Computed values

RbLaS2 in R-3m | r2SCAN+rVV10 shifted to the HSE06 gap | refractive index at 589 nm (across c) 2.26 | refractive index at 589 nm (along c) 2.13
TlCaAsI6 in P312 | r2SCAN+rVV10 | mean Bader charge (Tl) 0.62 e | mean Bader charge (Ca) 1.51 e | mean Bader charge (As) 0.68 e | mean Bader charge (I) -0.47 e